First-principles data

Pt(111) deposited on B-terminated MgB₂(0001) / r²SCAN+rVV10 / spacing: 1.93 Å
Pm-3m RuAl(100) on F-43m GaN(100) / r²SCAN+rVV10 with HSE06 band edges (remark: this method failed a lab check: a barrier's change between two metals on one substrate) / electron barrier: 1.17 eV / hole barrier: 1.84 eV
orthorhombic Y₃Ge₄(001)/cubic Ge(111) interface / r²SCAN+rVV10 with HSE06 band edges (remark: this method failed a lab check: a barrier's change between two metals on one substrate) / electron barrier: 0.40 eV / hole barrier: 0.27 eV
Ti₅Ge₃/InGaAs₂(001) interface / r2SCAN / interface energy: 0.23 J/m²
hexagonal LiO(101̄0) on cubic AlAs(110) / r²SCAN+rVV10 / work of separation: 0.20 J/m² / shortest distance across: 2.73 Å / interface dipole: -0.85 eV
La0.5Bi0.5ScO3/BaTi0.25Ge0.75O3 on BaTi0.25Ge0.75O3(001) / a dielectric-dependent hybrid with spin–orbit coupling (remark: this method failed a lab check: barrier for electrons) / electron barrier from the first layer into the second: -1.660 eV
Si→S substitution at the TiN(001)/Si(001) junction interface, at a coverage of 1.35 × 10¹⁴ atoms cm⁻² / HSE06 (remark: a lone dopant may differ; an idealized interface; the same calculation in r2SCAN failed its lab check) / segregation energy (from the interior of Si): -3.41 eV
Sr₀.₇Ta₀.₃O₁.₄₅ in contact with GaN / r²SCAN with hybrid band edges (remark: a learned potential made the glass) / hole barrier: 0.826 eV
In₀.₀₆₂₅Al₀.₉₃₇₅N/Al₀.₀₆₂₅Ga₀.₉₃₇₅N heterostructure grown on GaN(0001) / HSE06 with spin–orbit coupling (remark: this method failed a lab check: barrier for holes) / hole barrier from the first layer into the second: -0.472 eV
hexagonal BeO(112̄0)/cubic RuSi(110) stack / r²SCAN+rVV10 with HSE06 band edges / valence offset (film less substrate): -4.92 eV / conduction offset (film less substrate): 3.98 eV
largely disordered MgZn on ZrO₂, with 2 O/nm² at the interface / r2SCAN (remark: a learned potential made the glass; this method failed its lab check) / effective work function: 3.373 eV
hexagonal Ru(0001) on wolframite NiWO₄(120) / r²SCAN+rVV10 (remark: this method failed a lab check: work of separation) / work of separation: 1.04 J/m²